HSE06 predicts that an O vacancy with added 2 F near the interface of amorphous SiO2 on β-Ga2O3(-201) (1.0 Å into the β-Ga2O3 from interface 1) (remark: one site in one model; this method missed its lab check) has a Fermi-level position of the +1/0 charge-state crossover above the β-Ga$_{2}$O$_{3}$ VBM of 0.87 eV.